DFT results

BaCa2Mg2Sn2 in R-3m, Pb substituting for Mg, 1 out of 8 by r²SCAN => density of states within about 0.4 eV of the Fermi energy 0.255 states/eV per atom